DFT results

* clean ruthenium (0001) surface, MoO2Cl2 adsorbed on a full inhibitor layer of aniline (bound by aniline → C6H6N* + ½ H2; 1.9 per nm²), surface cell area 1.57 nm²: r2SCAN+rVV10 closest approach of the molecule's Mo to any surface Ru atom 2.64 angstrom, precursor Mo height relative to the top of the undisturbed layer (highest heavy atom) 0.0 angstrom, net Bader charge on the adsorbed molecule -1.12 e